DFT results

SnPdCoTi (space group I-4m2) / r²SCAN / titanium site moment: -0.23 Bohr magnetons / cobalt site moment: 1.53 Bohr magnetons / palladium site moment: 0.06 Bohr magnetons
NbCs2Br6 (space group Fm-3m) / r2SCAN+rVV10 / niobium site moment: 0.70 Bohr magnetons
UI2Cl (space group Cmcm) / r2SCAN+rVV10 / uranium site moment: 2.69 Bohr magnetons
MgCuCaF6 (space group P-31c) / r²SCAN / copper site moment: 0.79 Bohr magnetons